Computed values

Crystal; Symmetry; Functional; Calculated maximum bandgap in the neighbourhood of the Fermi energy [eV]; Calculated HOMO-LUMO gap [eV]
monoclinic Sr2ScBiO6; P21/c; DD-RSH-CAM; 5.052; 5.052